Computed values

crystal	space group	system	functional	result
CaMg3Nb2N6	P1	-	TPSS	volume per atom 13.2 Å^3/atom
anti-CdI2-type Ti2O	P-3m1	Nb substituting for Ti, 1 in 18	PBEsol	DOS within ~0.4 eV of EF 0.438 states/eV per atom